Q: What does PBEsol ΔSCF on r2SCAN+rVV10 geometries give for a C atom (in a molecule with no bond to the surface; bonded to 3 H and C; one of 2 alike) of intact adsorbed ZnEt2 on (101)-oriented α-cristobalite SiO2 with surface concentrations of 2.4 × 10¹⁴ OSi(CH3)3/cm² and 2.4 × 10¹⁴ OH/cm² (coverage 0.61 per nm²) (remark: its lab check passed, but had no case like this; one of several forms of this termination)?
A: The core-level C 1s binding energy (from the vacuum level of the adsorbate-free surface, calibrated to one measured line) is 288.99 eV.

Q: What does DD-r2SCAN give for a defect pair of nitrogen substituting for carbon and the silicon vacancy in 4H-silicon carbide (on the hexagonal site of C and the quasi-cubic site of Si, net spin 2 μB at charge -1 and 1 μB at charge -2)?
A: The mass-weighted displacement ΔQ between the charge states (-1/-2) is 0.71 amu^½ Å and the largest displacement of an atom between the charge states (-1/-2) is 0.06 Å.

Q: What does G0W0@ωB97X-D3(BJ)//ωB97X-D3(BJ) give for gaseous GeFCl2 (name: dichlorofluorogermyl radical) (remark: not checked against measurements)?
A: The binding energy of occupied level 7 (counted from the highest, with levels of like energy grouped) is 14.2 eV, the binding energy of occupied level 8 (counted from the highest, with levels of like energy grouped) is 15.3 eV, the binding energy of occupied level 9 (counted from the highest, with levels of like energy grouped) is 15.5 eV, the binding energy of occupied level 10 (counted from the highest, with levels of like energy grouped) is 15.6 eV, the binding energy of occupied level 11 (counted from the highest, with levels of like energy grouped) is 15.7 eV and the binding energy of occupied level 12 (counted from the highest, with levels of like energy grouped) is 16.0 eV.

Task: estimate the HSE06 hybrid DFT result for a defect pair of zirconium substituting for hafnium and an interstitial hydrogen atom in monoclinic hafnium dioxide (charge 0, spin 1/2, about C1 symmetry, nucleus: Hf with 7 O at 2.05 to 2.25 Å, 3.53 Å from the atom with the most spin) (remark: hardly checked against measurements for such a metal; this charge is never the stable one; the isotropic part lacks core polarization).
Answer: isotropic ¹⁷⁷Hf hyperfine coupling a 11.6 MHz and axial ¹⁷⁷Hf hyperfine coupling b (A∥ = a + 2b) -0.35 MHz

Q: What does r2SCAN+rVV10 give for SnS2 (tin(IV) sulfide) (P-3m1, trigonal) (1T polytype, in tension along [2-1-10], other stresses relaxed) (remark: past the first instability in r2SCAN+rVV10)?
A: The strain energy (at 32.5% tensile strain) is 382.4 meV/atom and the strain energy (at 35% tensile strain) is 417.6 meV/atom.

Q: What does rev-vdW-DF2 give for Cu(CH3NC(CH2)NCH3) adsorbed on Al/Cu-terminated θ-CuAl2(101)?
A: The longest C-N bond length within the adsorbate is 1.48 Å.

Q: What does rev-vdW-DF2 give for a 5-atom Bi cluster on monolayer MoTe2 (lowest form found, unreacted with the surface) (remark: the same calculation in r2SCAN+rVV10 missed its lab check)?
A: The binding energy per atom against isolated adatoms (positive if bound) is 1.84 eV, the energy to detach one atom as an isolated adatom is 1.45 eV, the binding energy per atom against free atoms (positive if bound) is 2.30 eV and the energy to split into adsorbed clusters of 3 and 2 atoms is 2.09 eV.

Task: estimate the RPBE result for bismuth at the asymmetric Σ9 (111)/(-1-15)[1-10] tilt boundary in face-centered cubic copper (one solute atom per 1.00 nm²) (remark: only its sign in r2SCAN was checked against measurements).
Answer: Rice-Wang change in the work of separation per solute atom (negative if embrittling) (solute at its most stable site on either fracture surface) -1.61 eV